Simulation summary

At the r2SCAN+rVV10 level, Tl2CdCl4 (Pbam) shows a shortest Cd–Cl bond length of 2.58 Å and a shortest Tl–Cl bond length of 3.12 Å.
At the DFT-r2SCAN level, Sc3Mg3Ag2 (Pmmm) shows a closest Mg–Mg contact distance of 2.95 Å, a shortest Sc–Ag bond length of 2.96 Å and a shortest Sc–Mg bond length of 2.98 Å.
According to r2SCAN+rVV10, LiAg2AsSe4 (I-4) has a shortest As–Se bond length of 2.35 Å, a shortest Li–Se bond length of 2.49 Å and a shortest Ag–Se bond length of 2.60 Å.
According to DFT-r2SCAN, WCoP (P-62m) has a shortest Co–P bond length of 2.16 Å and a shortest W–P bond length of 2.35 Å.